Calculated properties

| Formula | Space group | Case | Functional | Result | observed |
|---|---|---|---|---|---|
| TiVO3 | R3c | - | GGA-PBEsol | density 4.960 g/cm³; mean distance to the nearest neighbour 1.969 Å; lattice constant a 4.927 Å; lattice constant c 14.03 Å; mean distance from the Ti site to its 6 nearest neighbours 2.014 Å | - |
| zinc-blende GaN | - | - | GW (G₀W₀@PBE) | computed smallest direct gap 2.590 eV | band gap = 3.3 eV (cubic) |
| ScCuOSe | Pmm2 | - | MACE-MPA-0 (machine-learned potential) | lowest optical phonon at the zone centre (negative if imaginary) 98.62 cm⁻¹ | - |
| W2MoSi6 | C222 | +1.5% uniaxial strain along [100], other dimensions held | DFT-LDA | computed band gap 0.0 eV | - |
| In2CuSn | P4/mmm | - | GGA-PBEsol | density of states within about 0.2 eV of the Fermi level 0.439 states/eV per atom; mean Fermi velocity 8.063 10⁵ m/s | - |
| Sr2Fe2O5 | P4/mmm | - | SevenNet-l3i5 (machine-learned potential) | elastic constant C44 38.50 GPa | - |
| Pb2HfTiO6 | P4mm | - | PBEsol+U | computed smallest direct gap 2.753 eV | - |
| Pb2ZrSnO6 | Amm2 | - | GGA-PBEsol | longest distance from O to its first shell of neighbours 2.187 Å | - |
| TaCrN2 | P4/mmm | +1.5% biaxial strain in the (001) plane | GGA-PBEsol | strain normal to the (001) plane -0.499 % | - |
| WSO6 | P4mm | - | GGA-PBE | volume 13 Å³ per atom | - |
| BiSbO4 | Cmmm | -1.6% biaxial strain in the (001) plane | GGA-PBEsol | mean electron mass 0.38 electron masses | - |
| In2Ga2As3Sb | Pm | +2% biaxial strain in the (001) plane | GGA-PBEsol | lattice constant a 6.076 Å; lattice constant b 4.302 Å; lattice constant c 8.421 Å; density 5.399 g/cm³; mean distance to the nearest neighbour 2.542 Å; shortest distance from In to its first shell of neighbours 2.645 Å | - |